First-principles data

When the (0001) surface plane of hexagonal sodium bismuthide (space group P6₃/mmc, no. 194) (14.4-Å-thick slab) is calculated with DFT-r2SCAN, the γ_surf is 0.28 J/m².
We ran PBE+D3 on P_S (site 2 of 3) in Cd₆S₅Se (space group P3̄m1, no. 164) (sublattice concentration 1/15) (remark: doubtful: it includes the strain energy of another functional's geometry) and found that its ΔE_sub is 2.14 eV.
We ran DFT (LDA) on the (010) surface of AgCuS (space group Cmcm) (10.1 Å film) and found that its electron affinity χ is 4.78 eV.
We ran DFT-r2SCAN on the Ba-Ga compound BaGa₅ (space group P6/mmm, no. 191) and found that its calculated E_gap is 0.00 eV.